transition-state theory on rev-vdW-DF2//r2SCAN+rVV10 gives (dimethylamino)dimethyl(3,3,3-trifluoropropyl)silane adsorbed on bare TiN(100) (1.16 nm² cell) (remark: not checked against measurements) an activation energy for molecular desorption from the Arrhenius equation at 250 °C of 1.01 eV, a log10 of the molecular desorption rate constant in s⁻¹ at 150 °C of 8.2, a log10 of the molecular desorption rate constant in s⁻¹ at 250 °C of 10.5, a log10 of the molecular desorption rate constant in s⁻¹ at 350 °C of 12.1 and a log10 of the molecular desorption rate constant in s⁻¹ at 450 °C of 13.1.